Computed values

Compound & Symmetry & System & Functional & Computed direct band gap [eV] \\
\hline
HfZr3S8 & P1 & [100] axis strained uniaxially by -2.4% & HSE06@PBE & 1.963 \\